With PBE, we obtain for hexagonal SiO$_2$ (space group P6$_2$22) (under 2.5 GPa pressure) a volume change of -1.845 %.